DFT results

We ran RPBE//rev-vdW-DF2 on HCO adsorbed on Ir(211) precovered with 1.6 (Cp) per nm² (1.82 nm² cell) (remark: the same calculation in rev-vdW-DF2 missed its lab check on clean surfaces) and found that its formation energy referenced to gas-phase CH4, H2O and H2 is 1.23 eV.